Computed values

r2SCAN predicts that Ni substituting for Pt (site 4 of 4) in FeCo7Pt8 (space group C2/m) (1 in 24) has a density of states within about 0.4 eV of the Fermi level of 0.758 states/eV per atom, a spin polarisation near the Fermi level of -58.06 %, a net spin moment of the cell of 61.3 μB and a largest spin moment on one atom of 3.277 μB.
r2SCAN gives tetragonal Pd2PtNi7Co2 (space group I4mm, #107) a formation energy of 0.00 eV per atom.
HSE06 gives a S dopant on an O site (6-fold site) in rhombohedral TaLi7O6 (space group R3, #146) (1 of 24 replaced) a substitution energy of 3.21 eV.
HSE06 predicts that a (010) slab of monoclinic InCdAgS3 (space group Cm, #8) (film 8.1 angstroms in thickness) has a theoretical band gap of 2.31 eV.
r2SCAN predicts that B2Si2Ge2AsP (space group P-4) has a formation energy of -0.06 eV per atom.
SCAN+rVV10 predicts that V4MoPt5 (space group P4/mmm) (remark: doubtful: the cell isn't fully relaxed) has a density of states within about 0.4 eV of the Fermi level of 0.632 states/eV per atom.
PBEsol predicts that a Ge dopant on a C site in tetragonal Pt2LaB2C (space group I4/mmm, #139) (1 of 5 replaced) has a density of states within about 0.4 eV of the Fermi level of 0.378 states/eV per atom.
HISS gives tetragonal Mo4Nb (space group I4/m, #87) a density of states within about 0.4 eV of the Fermi level of 0.389 states/eV per atom.